crystal & symmetry & case & theory & remark & E$_{form}$ [eV] \\
\hline
Cd$_{5}$ZnSe$_{4}$Te$_{2}$ & Cm & neutral Te monovacancy (next to 2 Cd and 2 Zn), 36-atom cell, μ$_{i}$ = μ$_{i}$(pure element) & HSE06 & - & 2.8 \\
Ca-Mg-Y compound CaMg$_{6}$Y & P$\bar{6}$m2 & neutral Y-on-Mg antisite (site 1 of 2), 48-atom cell, μ$_{i}$ = μ$_{i}$(pure element) & r2SCAN+SOC & doubtful: it includes the strain energy of another functional's geometry & 0.3 \\
Y-Mn-Pt compound YMnPt$_{6}$ & P4/mmm & neutral H in an interstitial position, 32-atom cell, μ$_{i}$ = μ$_{i}$(pure element) & SevenNet-0 (machine-learned potential) & - & 0.3 \\
Rh-Au-Bi compound RhAu$_{2}$Bi$_{4}$ & C2/m & neutral Au-on-Rh antisite, 28-atom cell, μ$_{i}$ = μ$_{i}$(pure element) & r2SCAN & - & 0.5 \\